Formula & Symmetry & Method & Result \\
\hline
Sn$_{4}$Pd$_{3}$IrLa$_{2}$ & P$\bar{4}$m2, no. 115 & DFT-r2SCAN & field gradient Vzz (Ir) -9.61 ×10²¹ V/m²; field gradient's asymmetry (Ir) 0.00 \\
AuIr$_{2}$La$_{5}$ & I4/mcm, no. 140 & DFT-r2SCAN & field gradient Vzz (Ir) -10.8 ×10²¹ V/m²; field gradient's asymmetry (Ir) 0.75; quadrupole coupling size (Ir) 213 MHz; highest NQR line (Ir) 116 MHz; field gradient Vzz (Au) -10.3 ×10²¹ V/m²; field gradient's asymmetry (Au) 0.00 \\